Ga8P5Sb3 (Pm), neutral Ga-on-P antisite (site 4 of 5), 32-atom cell, chemical potentials of the pure elements
functional: SevenNet-l3i5 (machine-learned potential)
energy of formation: 1.12 eV

Hf2ZrTiS8 (P3m1), neutral Zr-on-Hf antisite (site 1 of 2), 36-atom cell, chemical potentials of the pure elements
functional: HSE06+D3(BJ)
remark: doubtful: it includes the strain energy of another functional's geometry
energy of formation: 0.09 eV

PuTe2 (P4/nmm), neutral Pu vacancy, 24-atom cell, Te-rich
functional: DFT (PBEsol)
energy of formation: 0.26 eV

KB2SbO6 (R-3), neutral native O interstitial, 40-atom cell, chemical potentials of the pure elements
functional: HSE06 hybrid DFT
remark: doubtful: it includes the strain energy of another functional's geometry
energy of formation: 2.02 eV